First-principles data

crystal, symmetry, system, functional, remark, net moment [μB/atom]
Cu3Nb2O8, P-1, "(001) surface, 17.3 Å film", r2SCAN+D3(BJ), not the ground state, 0.23
Zn3AlMn4, Im-3m, -, DFT-LDA, -, 1.24
LiNbO3-type ULiO3, -, -, DFT (PBEsol), -, 0.20
(0001)-oriented Co9WTa2 surface, P-3m1, film 6.2 angstroms in thickness, DFT (PBEsol), -, 0.49
GdSi, -, "(010) film, about 8 Å thick, with La for the outermost Gd", r2SCAN meta-GGA, -, 2.00
(111)-oriented Tl3Sm surface, Pm-3m, film 5.5 angstroms in thickness, DFT (PBEsol), -, 1.55
MnHfSb2, P-3m1, "(10-10) surface, 10.3 Å film", DFT (PBEsol), -, 0.90
(100)-oriented RhCs2F4Cl2 surface, I4/mmm, film 10.4 angstroms in thickness, DFT (PBEsol), -, 0.11